Calculated properties

Compound, Symmetry, Method, Heat of formation [eV per atom]
Sr8NiCu2, C2/m, r2SCAN+rVV10, 0.07